| Formula | System | Functional | Remark | Result |
|---|---|---|---|---|
| gaseous MnCp(CO)(SMe2) | name: carbonyl(cyclopentadienyl)(dimethyl sulfide)manganese | ωB97M-V//ωB97X-D3(BJ) | a ground state's spin is unsure | E(cation, optimized) − E(cation, neutral geometry) -0.43 eV |
| gaseous YH(NMe2)2 | name: bis(dimethylamido)hydridoyttrium | ωB97M-V//ωB97X-D3(BJ) | - | E(cation, optimized) − E(cation, neutral geometry) -0.57 eV; ΔE for anion relaxation from the neutral equilibrium structure -0.21 eV |
| gaseous Co(CO)2(NO)(py) | name: dicarbonyl(nitrosyl)(pyridine)cobalt | ωB97M-V//ωB97X-D3(BJ) | spin-contaminated | E(cation, optimized) − E(cation, neutral geometry) -0.55 eV; negative of the anion's reorganization energy from the neutral geometry (anion fragments into a loose complex) -0.66 eV |